First-principles data

trivanadium heptoxide (Cm, monoclinic) by DFT-r2SCAN => crystal density 3.99 g/cm3, cohesive energy E_c 5.87 eV per atom [measured: V3O7 (C2/c): density = 3.61 g/cm³]
ThCuSn (I4_1md, tetragonal) by DFT-PBE => crystal density 9.52 g/cm3, energy relative to the most stable decomposition products 14 meV/atom, cohesive energy E_c 4.77 eV per atom, total DOS at the Fermi energy 0.82 per eV per atom